DFT results

With PBEsol on HSE06 geometries, we obtain for the Y-Nb pair (Y_Hf–Nb_Hf) in monoclinic hafnium dioxide (P2₁/c, no. 14) (charge +1, spin 1/2, about C1 symmetry, nucleus: Nb with 7 O at 1.88 to 2.24 Å, part of the defect, 3.71 Å from the atom with the most spin) (remark: transition-metal guests' couplings missed their lab check) an isotropic hyperfine parameter a(⁹³Nb) of -3.04 MHz and an anisotropic hyperfine constant b of ⁹³Nb (A∥ = a + 2b) of 0.19 MHz.
With r2SCAN on HSE06 geometries, we obtain for Nb on Zr's site next to Si on Zr's site in monoclinic ZrO2 (P21/c) (charge 0, spin 1/2, about C1 symmetry, nucleus: Nb with 7 O at 2.00 to 2.51 Å, part of the defect and with the most spin) (remark: transition-metal guests' couplings missed their lab check; much of the isotropic part may be the PAW potential's error; the PAW potential put a test molecule's isotropic part far off; the orbital term is left out, and may be large; in a test radical the isotropic part was over 25% off the all-electron value) an isotropic hyperfine parameter a(⁹³Nb) of -271 MHz.